First-principles data

ωB97M-V//r²SCAN+rVV10 predicts that the reaction Al* + F* + CH3COOH(g) → Al(CH3COO)* + HF(g) at a top Al atom (originally bonded to 5 F) on 5-coordinate surface site on α-AlF3(01-12) (1.92 nm^2 surface supercell) (remark: not checked against measurements) has a reaction energy of the ligand's uptake of -1.28 eV.
r²SCAN+rVV10 on rev-vdW-DF2 geometries gives an ordered monolayer of the thiol C18H38S (R-SH → RS* + H*, R = octadecyl, H* on a surface anion) on bare β-Ga2O3(010) (4.37 molecules per nm², 3 per cell) (remark: not checked against measurements; the uncoated surface has a lower, rebuilt form) a reaction energy per molecule (from the uncoated surface and the gas, negative if favourable) of -3.53 eV.
HSE06 on r²SCAN geometries gives an O atom (bonded to 3 Ga; 3.21 Å from the defect) (the lower in coupling of 2 such) at an O vacancy (charge 0; the missing O was bonded to 3 Ga; nearest metals Ga at 1.6 Å, Ga at 1.6 Å, Ga at 2.9 Å, Zn at 3.7 Å and Ga at 3.7 Å) in amorphous Ga-Zn oxide (Ga:Zn = 5:1) (remark: such values missed their lab check; a learned potential made the glass) a quadrupole coupling C_Q of ¹⁷O of 4.76 MHz.
PBEsol on r²SCAN geometries predicts that the point defect Pt_N in Ti2AlN (P6_3/mmc) (remark: not checked against measurements) has a solution energy (against bulk Pt and N2) of 7.69 eV.
HSE06 hybrid DFT predicts that Ga on Zr's site in monoclinic ZrO2 (P21/c) (net spin 3 μB at charge +2 and 2 μB at charge +1) (remark: the same atoms are lower as another defect) has a mass-weighted displacement ΔQ between the charge states (+2/+1) of 2.46 amu^½ Å and a largest displacement of an atom between the charge states (+2/+1) of 0.12 Å.
RPBE//rev-vdW-DF2 gives the reaction Ru(Me-amd)2(CO)2* → Ru(Me-amd)(CO)2* + Me-amd* on Al-terminated RuAl(100) precovered with 4.3 C2H5 per nm² (1.61 nm² cell, Me-amd: N,N'-dimethylacetamidinate) (remark: the barrier may be too high, as the path starts above the reactants' lowest state; only an estimate, as no saddle converged; it binds differently on the clean surface; the clean surface's value is doubtful) an energy of the transition state less that on the clean surface, both relative to the gas of 3.59 eV.
r²SCAN+rVV10 predicts that one H2O molecule in MgSiO3 (amorphous) (at one cell's bottleneck, in a ring of 2 Mg, 5 Si and 7 O atoms, centred 1.75 Å from the nearest atom of the undisturbed glass, closest contact H to O 1.85 Å, at the transition state) (remark: a learned potential made the glass; for the intact gas, which may also react with the glass; one of the path's saddles is unconfirmed, so the barrier may be too low; a lower path may be missing) has a Bader charge of the molecule of -0.05 e, a longest bond length in the molecule of 0.981 Å, a largest displacement of an atom of the glass of 0.67 Å and a strain energy of the glass of 1.59 eV.
rev-vdW-DF2 gives the band of the antisymmetric Si-O stretch of O bonded to Ga and Si (mixed with the Ga-O stretch of O bonded to Ga and Si; one mode per cell) at the reacting site after the step O-H* + O-SiH2(NEt2)* → (O)2SiH2* + HNEt2 (earlier: SiH2(NEt2)2 binds at O-H and loses NEt2 as HNEt2) on amorphous InGaZnO4 with a surface OH density of 6.9 nm⁻² (supercell cross-section 1.2 nm²) (remark: one small patch, and a learned potential made the glass; the product may have lower forms) a mean length of the stretching bonds of 1.646 Å.